With rev-vdW-DF2, we obtain for adsorbed MoO(HCl)(NH₂)Cl₃ on β-phase Mo₂N(001) with a mixed Mo–N termination (remark: some starts fell apart, so it may be short-lived) a shortest bond from adsorbate N to surface Mo of 2.13 Å.